Computed values

Calculations on ordered SnGe$_{2}$PbSe$_{0.5}$S$_{3.5}$ [Cm] with rVV10 yield an electron effective mass m* of 0.34 m_0.

With PBE+D3, we obtain for a (110)-oriented surface of zinc blende aluminum arsenide [F$\bar{4}$3m] (18.1 Å film) an EA of 4.3 eV. As measured, AlAs (F-43m) has an electron affinity of 3.5 eV (approximate value).